trigonal CaBi$_2$O$_6$ (P$\bar{3}$1m) | DFT-HSE06 (remark: doubtful: two programs disagree under PBEsol) | calculated band gap 2.76 eV